{"formula": "monoclinic Ca₃Hf₂ZrN₆", "sg": "C2/m, No. 12", "xc": "GW (G₀W₀@r2SCAN)", "computed least direct gap [eV]": 2.37, "quasiparticle weight at valence top": 0.76, "quasiparticle weight at conduction bottom": 0.80, "computed band gap with spin-orbit coupling [eV]": 1.54, "computed least direct gap with spin-orbit coupling [eV]": 2.30}
{"formula": "hexagonal Ca₂PtZn₃", "sg": "P6₃/mmc, No. 194", "xc": "DFT-r2SCAN", "volume [Å³ per atom]": 19}